DFT results

According to r2SCAN+rVV10, the reaction Ru(EtCp)2 → C14H17Ru* + H* (by C-H scission; Ru(EtCp)2 = bis(ethylcyclopentadienyl)ruthenium) at a full inhibitor layer of bis(dimethylamino)dimethylsilane (bound by SiMe2(NMe2)2 → SiC6H17N2* + ½ H2; 1.9 per nm²) on clean ruthenium (0001) surface (1.57 nm² supercell) (remark: an unconfirmed saddle; the inhibitors move aside, over an unknown barrier) has a length of the reacting C–H bond in the transition-state structure of 1.52 angstrom, a length of the reacting H–Ru bond in the transition-state structure of 2.76 angstrom and a length of the reacting C–Ru bond in the transition-state structure of 2.31 angstrom.
According to r2SCAN+rVV10, the reaction Mo(cht)(CO)3 → C10H7MoO3* + H* (by C-H scission; Mo(cht)(CO)3 = tricarbonyl(cycloheptatriene)molybdenum) at a full inhibitor layer of trimethoxy(propyl)silane (bound by Si(nPr)(OMe)3 → SiC5H13O2* + CH2O* + ½ H2; 2.0 per nm²), less one molecule per cell, on bare W(110) (1.48 nm² cell) (remark: the reference layer relaxed to a lower form) has a length of the reacting C–H bond in the transition-state structure of 1.62 angstrom, a length of the reacting H–W bond in the transition-state structure of 1.78 angstrom and a length of the reacting C–W bond in the transition-state structure of 2.31 angstrom.